With DFT-PBEsol, we obtain for the Au_Pt defect (next to 8 Fe, 1 Ni and 3 Pt) in Fe₃Co₂Pt₄Ni (space group Pmm2, no. 25) (1 of 16 replaced) a lattice constant a of 2.648 Å, a lattice constant b of 3.671 Å, a lattice constant c of 13.17 Å, a mean distance from the doped site to its 12 nearest neighbours of 2.663 Å and a change in volume per atom of 0.327 %.
With r²SCAN+D3(BJ), we obtain for the Te_P defect in HgP₂ (space group P3̄m1, no. 164) (1 of 18 replaced) a lattice constant a of 3.292 Å, a lattice constant c of 7.252 Å, a mean distance from the doped site to its 3 nearest neighbours of 2.688 Å and a change in volume per atom of -0.541 %.
Calculations on the Li_Cu defect in SrCuF₄ (space group I4/mcm, no. 140) (1 of 4 replaced) with DFT-r2SCAN yield a lattice constant a of 5.657 Å, a lattice constant c of 10.55 Å, a mean distance from the doped site to its 4 nearest neighbours of 1.988 Å and a change in volume per atom of -0.494 %.
With DFT-r2SCAN, we obtain for the As_Se defect (9-fold site) in BaTiSe₃ (space group P3m1, no. 156) (5.56% As substitution) a lattice constant a of 4.569 Å, a lattice constant c of 7.529 Å, a mean distance from the doped site to its 9 nearest neighbours of 3.058 Å and a change in volume per atom of -0.090 %.
Calculations on Fe7Co (space group Fmmm) with DFT-PBEsol (remark: doubtful) yield a lattice constant a of 4.801 Å, a lattice constant b of 7.024 Å and a lattice constant c of 9.602 Å.
With DFT-PBEsol, we obtain for the Co_Ni defect in CeNi₂Ge₂ (space group I4/mmm, no. 139) (25% Co substitution) a lattice constant a of 4.056 Å, a lattice constant c of 9.730 Å, a mean distance from the doped site to its 4 nearest neighbours of 2.341 Å and a change in volume per atom of -0.215 %.
Calculations on Ta2Ru3Si2 (space group R3m) with DFT-r2SCAN yield a lattice constant a of 4.236 Å and a lattice constant c of 20.67 Å.
Calculations on MgCoO₃ (space group R3̄, no. 148) with DFT-r2SCAN yield a lattice constant a of 4.882 Å and a lattice constant c of 13.52 Å.
With DFT-r2SCAN, we obtain for the Li_Ge defect in hexagonal-diamond Ge (space group P6₃/mmc, no. 194) (1.39% Li substitution) a lattice constant a of 3.990 Å, a lattice constant c of 6.622 Å and a change in volume per atom of 0.030 %.
Calculations on In₂Al₃PAs₄ (space group Cm, no. 8) with DFT-HSE06 yield a lattice constant a of 21.32 Å, a lattice constant b of 4.097 Å, a lattice constant c of 5.803 Å, a density of 4.365 g/cm³, a mean distance to the nearest neighbour of 2.465 Å and a β of the conventional cell of 105.7 °.
Calculations on Ra2LuMoO6 (space group Fm-3m) with DFT-r2SCAN yield a lattice constant a of 8.405 Å.
Calculations on the Cd_Zn defect (14-fold site) in Cu₄Zn₈Sn (space group C2/m, no. 12) (1 of 16 replaced) with DFT-r2SCAN yield a lattice constant a of 10.06 Å, a lattice constant b of 8.683 Å, a lattice constant c of 5.013 Å, a mean distance from the doped site to its 14 nearest neighbours of 2.887 Å and a change in volume per atom of 1.742 %.